| compound | system | functional | local moment on the solute [μB] | change in the total moment from the defect [μB] |
|---|---|---|---|---|
| α-Fe | substitutional Nb | PBEsol | -0.4 | -3.2 |
| Ni | Zr-vacancy complex, in the lowest form on its migration path | PBEsol | -0.2 | -4.3 |